Computed values

formula & symmetry & functional & result \\
\hline
Cs5AtBr4 & Immm & r2SCAN+rVV10 & electrons per atom (filled shells, Cs 5p) 6.0; band centre from the valence band top (filled shells, Cs 5p) -7.08 eV; electrons per atom (filled shells, At 6p) 5.7; band centre from the valence band top (filled shells, At 6p) -0.36 eV; electrons per atom (filled shells, Br 4p) 5.8; band centre from the valence band top (filled shells, Br 4p) -1.04 eV \\
FeCo6Ga5 & Cmmm & r2SCAN meta-GGA & electrons per atom (filled shells, Fe 3d) 6.6; band centre from the Fermi level (filled shells, Fe 3d) -3.38 eV; electrons per atom (filled shells, Co 3d) 8.0; band centre from the Fermi level (filled shells, Co 3d) -1.93 eV; electrons per atom (filled shells, Ga 4s) 1.1; band centre from the Fermi level (filled shells, Ga 4s) -7.74 eV \\
KAgMn2Br6 & C2/c & r2SCAN+U+rVV10 & electrons per atom (filled shells, Br 4p) 5.6; band centre from the valence band top (filled shells, Br 4p) -2.04 eV \\
MgV5Ru6 & Immm & r2SCAN meta-GGA & electrons per atom (filled shells, V 3d) 3.8; band centre from the Fermi level (filled shells, V 3d) -2.82 eV; electrons per atom (filled shells, Ru 4d) 7.4; band centre from the Fermi level (filled shells, Ru 4d) -3.39 eV \\
C18H15ClN2O2 & P-1 & r2SCAN+rVV10 & electrons per atom (filled shells, N 2p) 3.6; band centre from the valence band top (filled shells, N 2p) -5.64 eV; electrons per atom (filled shells, Cl 3p) 5.0; band centre from the valence band top (filled shells, Cl 3p) -3.12 eV \\
Ca4CuP3 & P63/mmc & r2SCAN meta-GGA & electrons per atom (filled shells, Cu 3d) 9.8; band centre from the valence band top (filled shells, Cu 3d) -2.52 eV; electrons per atom (filled shells, P 3p) 4.9; band centre from the valence band top (filled shells, P 3p) -2.05 eV \\
Ba3ThF10 & Cmcm & r2SCAN meta-GGA & electrons per atom (filled shells, F 2p) 5.7; band centre from the valence band top (filled shells, F 2p) -1.20 eV \\
Gd3Ni8Al & P63/mmc & r2SCAN meta-GGA & electrons per atom (filled shells, Gd 5d) 2.4; band centre from the Fermi level (filled shells, Gd 5d) -2.65 eV; electrons per atom (filled shells, Gd 4f) 7.1; band centre from the Fermi level (filled shells, Gd 4f) -4.83 eV; electrons per atom (filled shells, Ni 3d) 8.8; band centre from the Fermi level (filled shells, Ni 3d) -1.88 eV \\
AgBi2VO6 & R3 & r2SCAN meta-GGA & electrons per atom (filled shells, V 3d) 2.9; band centre from the valence band top (filled shells, V 3d) -4.03 eV; electrons per atom (filled shells, O 2p) 4.9; band centre from the valence band top (filled shells, O 2p) -3.26 eV \\
PbSnV2O8 & C2/m & r2SCAN meta-GGA & electrons per atom (filled shells, Pb 6s) 1.9; band centre from the valence band top (filled shells, Pb 6s) -4.93 eV; electrons per atom (filled shells, Pb 6p) 0.7; band centre from the valence band top (filled shells, Pb 6p) -2.97 eV; electrons per atom (filled shells, Sn 5s) 0.6; band centre from the valence band top (filled shells, Sn 5s) -6.66 eV \\
Y2IrCuC & P4/mmm & r2SCAN meta-GGA & electrons per atom (filled shells, C 2p) 3.3; band centre from the Fermi level (filled shells, C 2p) -4.25 eV \\
C15H15FN4O4 & P-1 & r2SCAN+rVV10 & electrons per atom (filled shells, C 2p) 2.6; band centre from the valence band top (filled shells, C 2p) -5.38 eV; electrons per atom (filled shells, H 1s) 0.6; band centre from the valence band top (filled shells, H 1s) -5.70 eV; electrons per atom (filled shells, O 2p) 4.7; band centre from the valence band top (filled shells, O 2p) -3.49 eV \\
YCuSnSe3 & P21/m & r2SCAN meta-GGA & electrons per atom (filled shells, Y 4d) 1.9; electrons per atom (filled shells, Cu 3d) 9.7; band centre from the valence band top (filled shells, Cu 3d) -1.86 eV; electrons per atom (filled shells, Sn 5s) 1.9; band centre from the valence band top (filled shells, Sn 5s) -5.74 eV; electrons per atom (filled shells, Sn 5p) 1.6 \\
ZnSeO3 & P21/c & r2SCAN meta-GGA & electrons per atom (filled shells, Zn 3d) 9.9; band centre from the valence band top (filled shells, Zn 3d) -4.26 eV; electrons per atom (filled shells, Se 4p) 2.1; band centre from the valence band top (filled shells, Se 4p) -4.87 eV; electrons per atom (filled shells, O 2p) 5.0; band centre from the valence band top (filled shells, O 2p) -2.91 eV \\
ScZr5Ru6 & Cmmm & r2SCAN meta-GGA & electrons per atom (filled shells, Sc 3d) 1.8; band centre from the Fermi level (filled shells, Sc 3d) -2.30 eV; electrons per atom (filled shells, Zr 4d) 2.9; band centre from the Fermi level (filled shells, Zr 4d) -2.76 eV; electrons per atom (filled shells, Ru 4d) 7.4; band centre from the Fermi level (filled shells, Ru 4d) -2.52 eV \\
VFeCoRu & Pmmm & r2SCAN meta-GGA & electrons per atom (filled shells, V 3d) 3.9; band centre from the Fermi level (filled shells, V 3d) -2.55 eV; electrons per atom (filled shells, Fe 3d) 6.5; band centre from the Fermi level (filled shells, Fe 3d) -3.73 eV; electrons per atom (filled shells, Co 3d) 7.7; band centre from the Fermi level (filled shells, Co 3d) -2.82 eV \\